1. Bi₂InKCs₂ (Ibam): r2SCAN+rVV10 hole mass (along a) 0.47 m_e, hole mass (along c) 2.5 m_e, hole mass (along b) 4.1 m_e
2. vuagnatite (CaAlSiO₅H): r²SCAN hole mass (along c) 3.8 m_e, hole mass (along a) 4.5 m_e, hole mass (along b) 6.3 m_e